Calculated properties

- baddeleyite-type HfO2, nearest-neighbor Sc_Hf–Ti_Hf pair, q = -1: r²SCAN (remark: such values missed their lab check) initial-state ΔBE(O 1s) vs. defect-free crystal (single atom at r = 3.0 Å from defect center) -0.35 eV, initial-state ΔBE(O 1s) vs. defect-free crystal (single atom at r = 3.2 Å from defect center) -0.18 eV, initial-state ΔBE(O 1s) vs. defect-free crystal (single atom at r = 3.6 Å from defect center) -0.21 eV, initial-state ΔBE(O 1s) vs. defect-free crystal (single atom at r = 3.8 Å from defect center) -0.39 eV, initial-state ΔBE(O 1s) vs. defect-free crystal (single atom at r = 4.0 Å from defect center) -0.40 eV, initial-state ΔBE(O 1s) vs. defect-free crystal (single atom at r = 4.1 Å from defect center) -0.34 eV